## In3Au in Fm-3m, #225
OFR2 results
cell volume per atom: 23.1 A^3/atom

## HgZn4SeTe4 in R3m, (11-20) surface, 6.4 Å film
hybrid DFT (HSE06) results
calculated bandgap: 2.27 eV

## GaBP2 in Pm, #6, neutral lithium interstitial (Li_i), 24-atom simulation cell, with respect to the elemental phases
DFT (LDA) results
remark: doubtful: it includes the strain energy of another functional's geometry
energy of formation: 0.68 eV

## Mg2VO3 in C2/m, #12, neutral magnesium-on-vanadium antisite (Mg_V), supercell of 48 atoms
hybrid DFT (HSE06) results
remark: doubtful: the run may have ended in a false, metastable or unconverged electronic or spin state
calculated widest band gap in the vicinity of the Fermi level: 1.841 eV
calculated electronic gap between occupied and empty levels: 1.841 eV
cell spin magnetic moment: 1 Bohr magnetons

## CaLaCo4P4 in P4/mmm, neutral B interstitial, 40-atom cell, from the pure elements
r2SCAN+rVV10 results
remark: doubtful: it includes the strain energy of another functional's geometry
energy of formation: 0.90 eV

## WMnFeAl in F-43m, #216
PBEsol+DMFT results
largest long-lived d-shell local moment in the paramagnetic state: 0.108 Bohr magnetons
largest instantaneous d-shell moment m_inst: 1.770 Bohr magnetons
mass enhancement factor: 1.215

## Pt5Sn in Cmmm, #65
PET-OMAD-S (machine-learned potential) results
bulk modulus B: 229 GPa

## W3Mo in Fm-3m, Re substituting for W (next to 8 W), 1 in 24
hybrid DFT (HSE06) results
energy of substitution: -0.06 eV

## (001) IrNi2 surface in I4/mmm, #139, film thickness 20.6 Å
HSE12 results
work function: 4.75 eV

## TaPd3 in P21/m
DFT (r2SCAN) results
DOS within ~0.4 eV of EF: 0.410 states/eV per atom

## In2AlAs3 in P-3m1, (10-10) surface, 13.6 Å film
hybrid DFT (HSE06) results
calculated bandgap: 0.00 eV

## Ta2W3CrN6 in C2/m, #12
DFT-PBEsol results
DOS within ~0.4 eV of EF: 0.417 states/eV per atom

## (100) CaVAs2O8 surface in C2/m, #12, film thickness 4.0 Å
DFT-PBEsol results
maximum site-projected spin moment: 0.107 Bohr magnetons

## Sc2Zr3C4 in C2/m, #12, tantalum-for-zirconium substitution (Ta_Zr) (6-fold site), site fraction 1/9
r2SCAN+SOC results
energy of substitution: -0.04 eV

## Cr2B in I4/mcm, (101) surface, 8.1 Å film
DFT (r2SCAN) results
DOS within ~0.2 eV of EF: 0.884 states/eV per atom

## TaNb2Ru5 in Pbam, Ti substituting for Ta, 1 in 4
r2SCAN+SOC results
remark: doubtful: it includes the strain energy of another functional's geometry
energy of substitution: -0.46 eV